{"formula": "[WO(C₆H₄O₂)(C₆H₅O₂)₂] (solvent: water)", "case": "distorted octahedral, singlet, ligand bound by 4 phenolic O and 1 phenolic OH, protonated at coordinated phenolic O and phenolic O; ligand, in any protonation state: catecholate", "xc": "ωB97M-V/SMD//B3LYP-D4 with no outer waters", "lowest Wiberg bond order from W to the ligand's phenolic O": 0.66, "highest Wiberg bond order from W to the ligand's phenolic O": 0.86, "Wiberg bond order from W to the ligand's phenolic OH": 0.17, "Wiberg bond order from W to oxo": 1.79}